Simulation summary

- W13Mn3 (Amm2): DFT (r2SCAN) mean Bader basin volume (W) 16.2 Å³, mean Bader basin volume (Mn) 11.9 Å³
- HfRhPtZn (F-43m): DFT (r2SCAN) mean Bader basin volume (Hf) 12.0 Å³, mean Bader basin volume (Rh) 18.1 Å³, mean Bader basin volume (Pt) 21.1 Å³, mean Bader basin volume (Zn) 11.6 Å³
- NiPt2Sn4 (R-3m): DFT (r2SCAN) mean Bader basin volume (Ni) 14.0 Å³, mean Bader basin volume (Pt) 23.5 Å³, mean Bader basin volume (Sn) 20.3 Å³
- C19H21NO3 (P1): r2SCAN+rVV10 mean Bader basin volume (C) 9.6 Å³, mean Bader basin volume (H) 6.1 Å³, mean Bader basin volume (O) 15.9 Å³, mean Bader basin volume (N) 10.8 Å³
- LaAcN2 (R-3m): DFT (r2SCAN) mean Bader basin volume (La) 20.4 Å³, mean Bader basin volume (Ac) 23.1 Å³, mean Bader basin volume (N) 18.0 Å³
- Rb2HgUCl6 (P21/m): r2SCAN+rVV10 mean Bader basin volume (Rb) 29.4 Å³, mean Bader basin volume (Hg) 45.3 Å³, mean Bader basin volume (U) 18.7 Å³, mean Bader basin volume (Cl) 33.6 Å³
- Ca2Pd3As5 (Ibam): DFT (r2SCAN) mean Bader basin volume (Ca) 14.3 Å³, mean Bader basin volume (Pd) 20.1 Å³, mean Bader basin volume (As) 21.8 Å³
- Cs3Sb (P63/mmc): r2SCAN+rVV10 mean Bader basin volume (Cs) 45.2 Å³, mean Bader basin volume (Sb) 72.4 Å³
- Na2UPuBr8 (P2/m): r2SCAN+U mean Bader basin volume (Na) 10.1 Å³, mean Bader basin volume (U) 23.2 Å³, mean Bader basin volume (Pu) 21.8 Å³, mean Bader basin volume (Br) 43.1 Å³
- Mg2NiRh (P4/mmm): DFT (r2SCAN) mean Bader basin volume (Mg) 5.2 Å³, mean Bader basin volume (Ni) 21.6 Å³, mean Bader basin volume (Rh) 24.9 Å³
- Ag3InTiS4 (P-43m): r2SCAN+rVV10 mean Bader basin volume (Ag) 23.0 Å³, mean Bader basin volume (In) 32.8 Å³, mean Bader basin volume (Ti) 9.9 Å³, mean Bader basin volume (S) 28.2 Å³
- Zr2CuIn3 (Cm): DFT (r2SCAN) mean Bader basin volume (Zr) 17.5 Å³, mean Bader basin volume (Cu) 17.3 Å³, mean Bader basin volume (In) 23.5 Å³